With rigid-ion Morse (force field), we obtain for ordered Sn0.25Si0.75O2 (space group #5) (remark: without LO-TO splitting) a top zone-centre optical mode of 1057 cm^-1.
With GGA-PBEsol, we obtain for ordered Hf0.4Zr0.6N (space group #12) an average volume per atom of 11.6 Å^3/atom.